## Cu5Pt3 (space group Cmmm)
DFT (r2SCAN) results
lattice constant a: 7.224 Å
lattice constant b: 7.592 Å
lattice constant c: 3.799 Å